Si(100)-(2×1), with one H on each dimer atom, surface Si atom (bonded to H and 2 Si, and to Cl of the adsorbate; 0.1 Å above the adsorbate-free surface's top heavy atom) beside reacted ClF3 (split into Cl (on Si) and 3 × F (on Si)), coverage 0.85 per nm² by r2SCAN+rVV10 (remark: other products may be lower) => d_Si-H 1.49 Å, Si–Si bond length 2.35 Å, surface–adsorbate Si–Cl bond length 2.06 Å
C (Fd-3m), interstitial H, net spin 1 μB at charge 0 and 0 μB at charge -1 by HISS (remark: such values missed their lab check) => vertical emission energy for recombination of a conduction band electron with the defect in charge state 0 1.44 eV, vertical photoionisation energy for electron release from charge state -1 1.70 eV, vertical emission energy for radiative hole capture at charge state -1 4.32 eV, vertical hole photoionization energy of the defect in charge state 0 4.58 eV
reaction CCHCCHO* + O* → CCHCCO* + OH* on the Ru(10-15) surface by rev-vdW-DF2 (remark: not checked against measurements) => ΔE_r (each adsorbed species calculated separately) 0.51 eV
orthorhombic Pca2_1 Hf0.5Zr0.5O2 doped with Ge on 3.12% of the cation sites, with uncompensated vacancies on 3.12% of the O sites, fully relaxed (zero stress), one Zr16Hf15GeO62 SQS realization, single ferroelectric domain, Voigt axes 1 ∥ long lattice vector and 3 ∥ P counted from fluorite by HSE06 (remark: not checked against measurements) => piezoelectric tensor element e33 -1.29 C/m2, piezoelectric tensor element e31 -1.84 C/m2, piezoelectric tensor element e32 -1.68 C/m2, piezoelectric tensor element e15 -0.30 C/m2, piezoelectric tensor element e24 0.58 C/m2